DFT results

lithium metaborate (Pna2₁, orthorhombic) | r2SCAN, Reuss's bound at 300 K | Reuss bulk modulus at 300 K by r2SCAN: 159 GPa
Pt3 Tl2 (P6₃/mmc, hexagonal) | r2SCAN+rVV10 | density: 17.10 g/cm³ | cohesive energy: 4.77 eV/atom | states at Fermi level: 0.11 per eV per atom
Fe1 Mg1 Ni1 O4 (Imma, orthorhombic) | r2SCAN+U | formation energy: -1.82 eV per atom
B1 F6 I1 Pb2 (Cm, monoclinic) | optB86b-vdW | magnetic moment: 0.00 μB per atom
Mn1 O6 Sr2 Ti1 (Fm3̄m, cubic) | r2SCAN | volume: 11.4 Å³ per atom
As1 Os1 Zr1 (P6̄2m, hexagonal) | r2SCAN | volume: 16.5 Å³ per atom
beta-Li3N (P63/mmc) | PBE | formation energy: -0.36 eV per atom; vs experimental value: Li3N (P6/mmm): formation enthalpy = -165 kJ/mol (298 K)
BBO (Pbca, orthorhombic) | r2SCAN | calculated least direct gap: 5.25 eV
manganese(II) fluoride (Pa3̄, cubic) | r2SCAN+U+rVV10 | formation energy: -2.94 eV per atom; vs experimental value: MnF2 (P42/mnm): formation enthalpy = -190 kcal/mol (298 K)
Br1 Sb1 Te1 (P3m1, trigonal) | r2SCAN+rVV10 | formation energy: -0.39 eV per atom
Fe2 Na1 S4 V1 (Cm, monoclinic), transition: Néel | r2SCAN+rVV10 fit to orders, mean field | mean-field Néel temperature by the fit to orders: 299 K
Hf2Co9Si8 (P6/mmm) | r2SCAN | density: 8.17 g/cm³ | energy above competing phases: 68 meV/atom | cohesive energy: 5.38 eV/atom | states at Fermi level: 0.38 per eV per atom